First-principles data

TbTmS4 (Cm) | r2SCAN | ΔEf -2.0 eV atom⁻¹
Zr₂CuTe₄ (Fd-3m) | r2SCAN+rVV10 | ΔEf -0.8 eV atom⁻¹
Ni₁₄CoAs (Amm2) | r2SCAN | ΔEf 0.0 eV atom⁻¹
nickel tungstate (P2₁/c) | r2SCAN+U | ΔEf -1.9 eV atom⁻¹; vs experiment: NiWO4 (monoclinic, P2/c): formation enthalpy -1128.8 kJ/mol (298 K)
C₅H₅NO₃S (P2₁/c) | r2SCAN+rVV10 | ΔEf -0.4 eV atom⁻¹
Mn3SeI7 (P3m1) | r2SCAN+U+rVV10 | ΔEf -0.5 eV atom⁻¹
tongbaite (chrome carbide) | r2SCAN | ΔEf 0.0 eV atom⁻¹; vs experiment: formation enthalpy -87.8 kJ/mol (orthorhombic, 298 K)
SnBa₄Te₅ (I4/mmm) | r2SCAN+rVV10 | ΔEf -1.7 eV atom⁻¹
RbUCl4 (C2/c) | r2SCAN+U | ΔEf -2.2 eV atom⁻¹
Sn₂NpTlCl₈ (P-1) | r2SCAN+U | ΔEf -1.5 eV atom⁻¹
HfMnNaS₃ (P2₁/m) | r2SCAN | ΔEf -1.4 eV atom⁻¹
FeLiBr₄ (I-4) | r2SCAN+U+rVV10 | ΔEf -1.0 eV atom⁻¹
RuAgF₆ (P-31c) | r2SCAN | ΔEf -1.8 eV atom⁻¹
Lu₂TlF₇ (Cmmm) | r2SCAN | ΔEf -3.9 eV atom⁻¹
Cd₂LiCs₃F₉ (P-3m1) | r2SCAN | ΔEf -2.6 eV atom⁻¹
Pt2Ge (Pnma) | r2SCAN | ΔEf -0.4 eV atom⁻¹